Computed values

| compound | symmetry | system | theory | remark | result |
|---|---|---|---|---|---|
| clean (111) facet of Cu | - | reaction Hf(NMe2)4 → C8H23HfN4* + H* (by C-H scission; Hf(NMe2)4 = tetrakis(dimethylamido)hafnium) at a full inhibitor layer of butyl(dimethylamino)dimethylsilane (bound by SiMe2(nBu)(NMe2) → SiC8H20N* + ½ H2; 1.3 per nm²), less one molecule per cell,, 1.48 nm² periodic slab, gas held at 10 Pa | transition-state theory on optB88-vdW//r2SCAN+rVV10 | not checked against measurements; assumes that the H is carried off; no path to this product was searched; with estimated vibrations | lg(r_net / s⁻¹) per site, competing pathways excluded, T = 150 °C 0.0; lg(r_net / s⁻¹) per site, competing pathways excluded, T = 250 °C -1.1; lg(r_net / s⁻¹) per site, competing pathways excluded, T = 350 °C -1.7 |
| gas-phase dissociative ionization e⁻ + GaMe2(NEt2) → GaMe2 + NEt2⁺ (rearranged) + 2 e⁻ | - | - | PBE0-D3(BJ)//ωB97X-D3(BJ) | not checked against measurements | thermochemical onset at 0 K 8.39 eV |
| gas-phase reaction ZrCl3(dmp) → ZrCl3 + dmp | - | dmp: 3-dimethylaminopropyl | a collision-limit estimate on PBE0-D3(BJ) | not checked against measurements | common logarithm of an upper bound on the high-pressure-limit rate constant in s⁻¹ at 200 °C -18.1; common logarithm of an upper bound on the high-pressure-limit rate constant in s⁻¹ at 300 °C -11.4; common logarithm of an upper bound on the high-pressure-limit rate constant in s⁻¹ at 400 °C -6.6 |
| charge-compensated La/Y co-doped polar orthorhombic Hf0.5Zr0.5O2 (Pca2_1) with La on 3.12% and Y on 3.12% of cation sites and vacancies on 1.56% of O sites | - | stress-free, one Hf15Zr15LaYO63 SQS, monodomain, 1 = long axis, 3 = polarization direction with fluorite as the nonpolar reference | PBEsol | not checked against measurements | e33 piezoelectric coefficient -1.48 C m⁻²; e31 piezoelectric coefficient -1.35 C m⁻²; e32 piezoelectric coefficient -1.65 C m⁻²; e15 piezoelectric coefficient -0.21 C m⁻²; e24 piezoelectric coefficient 0.67 C m⁻² |
| amorphous ternary oxide containing indium and zinc in a mole ratio of 1 to 3 | - | Zn atom (bonded to 4 O; 3.87 Å from the defect) at an O vacancy (charge +2; the missing O was bonded to 3 In and 1 Zn; nearest metals Zn at 1.7 Å, In at 2.6 Å, In at 2.7 Å, In at 2.8 Å and Zn at 3.2 Å) | r2SCAN | such values missed their lab check; a learned potential made the glass; includes a lasting rearrangement of the glass | nuclear quadrupole coupling constant C_Q of ⁶⁷Zn 20.7 MHz; EFG tensor asymmetry 0.29 |
| hexagonal La2O3 | P-3m1 | oxygen–hydrogen complex (O_i–H_i), energetically preferred configuration in each charge state | HSE06 | not checked against measurements | ΔV_rel (q = +1, EF = EV) 20.6 Å³; relaxation volume (charge state +1, electron reservoir at the CBM) 21.5 Å³; strain derivative of the defect formation energy, dE_f/dε, for biaxial tension in the (001) plane, q = +1, EF at the VBM -161 meV/%; lowest slope of formation energy vs. tensile strain among defect orientations, uniaxial stress along [100], charge +1, Fermi level at the valence band maximum -46 meV/%; upper limit over orientations of the formation energy vs. tensile strain slope, uniaxial stress along [100], charge +1, Fermi energy at the valence band edge 6 meV/% |
| amorphous ternary oxide containing gallium and zinc in a mole ratio of 1 to 1 | - | Ga atom (with a share of the trapped electrons; neighbours O at 1.84, 1.85 and 1.98 Å; nearest metal Ga at 2.51 Å; 1.45 Å from the defect) at an O vacancy (charge 0; the missing O was bonded to 2 Ga and 2 Zn; nearest metals Ga at 1.4 Å, Ga at 1.6 Å, Zn at 2.3 Å, Zn at 2.8 Å and Zn at 2.9 Å) | r2SCAN | a learned potential made the glass | additional s electron count in the atom's sphere compared with its defect-free value 0.06 |
| diamond-cubic Ge | Fd-3m | As on Ge's site | DD-RSH-CAM | this method missed its lab check | most positive stable charge state 1 e; lowest thermodynamically stable charge state 0.00 e |
| gas-phase reaction RhCp(CO)(PH3) → RhCp(PH3) + CO | - | - | ωB97M(2)//PBE0-D3(BJ) | not checked against measurements; a species has a lower, rearranged form | bond-breaking enthalpy at 298 K 255.4 kJ mol⁻¹ |
| gas-phase reaction MoOF3 → MoF3 + O | - | - | ωB97M-V//PBE0-D3(BJ) | not checked against measurements | bond-breaking enthalpy at 298 K 566.0 kJ mol⁻¹; reaction free energy at 298 K and 1 bar 529 kJ mol⁻¹; reaction free energy at 500 K and 1 bar 502 kJ mol⁻¹; reaction free energy at 700 K and 1 bar 476 kJ mol⁻¹ |
| reaction of adsorbed SiH4 with adsorbed Cl to form adsorbed SiH3 and adsorbed HCl on the Si-terminated (10-12) facet of TaSi2 | - | - | r2SCAN+rVV10//rev-vdW-DF2 | not checked against measurements | ΔE of reaction with adsorbates at infinite separation 1.15 eV |
| Hf0.5Zr0.5O2 in the orthorhombic Pbcn structure with 6.25% Al and 6.25% Ta substitution on the cation sublattice | - | cell and ions relaxed to zero stress, single Hf14Zr14Al2Ta2O64 SQS cell | r2SCAN | not checked against measurements | shortest edge length of the pseudo-cubic unit cell 4.905 Å; intermediate pseudo-cubic cell parameter 5.184 Å; long-axis lattice parameter of the pseudocubic cell 5.685 Å |
| gas-phase reaction Zr(MeCp)(NMe2)3 → Zr(MeCp)(NMe2)2 + NMe2 | - | - | r2SCAN-D4//PBE0-D3(BJ) | not checked against measurements | bond-breaking enthalpy at 298 K 324.1 kJ mol⁻¹ |
| free-standing α-Al2O3 in the corundum structure (R-3c, (0001) slab, thickness = 8 cation layers) | - | Miller indices based on a 4.8 × 4.8 × 13.0 Å unit cell, each surface carrying 1 extra O in peroxide form per 20 Å² cell | r2SCAN+rVV10 | not checked against measurements | longitudinal surface stress along the 4.75 Å edge of the surface cell (negative if compressive) -3.37 N/m; diagonal component of the surface stress tensor perpendicular to the 4.75 Å lattice vector (tension taken as positive) -2.70 N/m; absolute value of the shear surface stress τxy with x parallel to the 4.75 Å lattice vector 0.37 N/m |
| Si-I | - | carbon–indium complex (C_i–In_Si), charge 0, spin 1/2, about Cs symmetry, nucleus: Si with 1 C at 1.83 Å, 3 Si at 2.33 to 2.48 Å and 1 In at 2.74 Å, 1.83 Å from the atom with the most spin | DD-PBE0 on HSE06 geometries | sensitive to the k-mesh | atomic spin population (Voronoi partitioning) 0.016 electrons |
| methylated silica glass (SiCOH) with three Si atoms per methyl group (simulation cell Si30C10O55H30) | - | reaction Si-O + H2O → Si-OH + H-O of one molecule with one Si-O bond, one site picked for a low-lying TS, d(Si–O) = 1.64 Å, ∠Si–O–Si = 124°, attacked Si bound to 3 O + 1 C, leaving O to 2 Si | r2SCAN+rVV10 | this method missed its lab check on reaction energies; the glass is a bond-switching model | ΔEr with respect to the isolated gas molecule and the empty glass host (exothermic if < 0) -0.35 eV |
| β-SiC | - | cadmium-for-carbon substitution (CdC) | DD-RSH-CAM | a further charge may be stable | most positive stable charge state 4 e; lowest thermodynamically stable charge state 0.00 e |
| aqueous [Ru(C6H5O7)(OH)(H2O)2]⁻ ion | - | octahedral, doublet, ligand bound by 1 alcohol O and 2 carboxyl O, protonated at carboxyl O; ligand, in any protonation state: citrate | B3LYP-D4/C-PCM with no outer waters | - | d(O–H) of the most positively charged hydrogen 0.972 Å; E_ZPE 478.9 kJ mol⁻¹; ligancy of Ru 6 |
| gaseous In(OAc)3 | - | name: tris(acetato)indium | PBE0-D3(BJ)//ωB97X-D3(BJ) | not checked against measurements | vertical ionization energy 9.98 eV; AIE (cation rearranges) 9.43 eV; EA (adiabatic) 0.94 eV; negative-ion vertical detachment energy 2.96 eV |
| clean (110) facet of W | - | bis(ethylcyclopentadienyl)ruthenium adsorbed on a full inhibitor layer of acetylacetone (enol) (bound by Hacac → C5H7O2* + ½ H2; 2.7 per nm²), 1.48 nm² periodic slab, gas held at 10 Pa | transition-state theory on optB88-vdW//r2SCAN+rVV10 | not checked against measurements; with estimated vibrations | log10(θ) at adsorption-desorption equilibrium for the intact molecule, 250 °C, reactions ignored -6.0 |
| a-InGaZnO4 | - | O atom (neighbours Ga at 1.83 Å (which has 4 O), Zn at 2.07 Å (5 O), In at 2.25 Å (6 O)), defect-free, melt-quenched sample 5, broadened by 1 eV, energy scale aligned to the experimental peak of ZnO | r2SCAN with half a core hole | not checked against measurements; a learned potential made the glass | X-ray absorption cross-section σ at O K-edge peak 1 of 3 1.24 Mb; O K-edge XANES peak height (absolute cross section, 2nd of 3 peaks) 0.85 Mb; O K-edge XANES intensity at the top of peak 3 of 3 (as a cross section) 0.38 Mb |
| the Al adatom on Al-terminated fluorite AuAl2(111) | - | ideal cut, lowest-energy termination | PBEsol | not checked against measurements; this ideal face wouldn't be stable in equilibrium | E_f^eff at 300 °C (relative to stoichiometric bulk) 0.06 eV |
| hydroxylated anatase TiO2(001), with 4.7 terminal OH per nm² | - | surface O atom (bonded to Ti, and to Hf of the adsorbate; accepting an H bond from O; 0.2 Å above the adsorbate-free surface's top heavy atom) beside reacted HfCp(NMe2)3 (turned into C11H24HfN3 (with H from the slab, on O)), coverage 0.78 per nm² | r2SCAN+rVV10 | the real surface's full reconstruction is left out; other products may be lower | internuclear distance of the oxygen-titanium bond 1.76 Å; surface–adsorbate O–Hf bond length 2.33 Å; r(H···A) as hydrogen-bond acceptor from O–H 1.66 Å |
| polar orthorhombic (Pca21) Hf0.5Zr0.5O2 with Ca on 3.12% of the cation sites and compensating vacancies on 1.56% of the O sites | - | (111) film at -2% biaxial strain, one quasi-random Zr16Hf15CaO63 cell, uniform polarization reversal with the polar and spacer layers swapping roles | r2SCAN | the same calculation in r2SCAN+rVV10 missed its lab check; real films switch at far lower fields | intrinsic Ec from the steepest slope of the path (forward) 8.0 MV/cm; intrinsic coercive field from max. dE/dP along the path, backward switching 5.2 MV/cm |